crystal & symmetry & case & theory & computed band gap [eV] & experiment \\
\hline
dinickel germanide & P6$_3$/mmc & - & MS2 & 0.00 & - \\
SnBeS2 & R-3m & at 1.5 GPa & r2SCAN meta-GGA & 0.00 & - \\
PdIn & Pm-3m & -3% biaxial strain in the (111) plane & GW (G₀W₀@PBE) & 0.00 & unstrained PdIn (B2, Pm-3m): band gap = 0 eV (a metal, no gap) \\
InGa$_6$Sb$_7$ & R3m & - & vdW-DF2 & 0.00 & - \\
C$_5$H$_{10}$N$_2$Te$_2$ & C2/c & - & r²SCANh & 2.27 & - \\
CdSnMg$_2$O$_4$ & Pmm2 & - & DFT-LDA & 0.00 & - \\
Pt$_3$Ni$_4$Cu & I4/mmm & at 15 GPa & rMS-RPBEl & 0.00 & - \\
Ta3Pd & Pm-3n & - & HSE06 hybrid DFT & 0.00 & - \\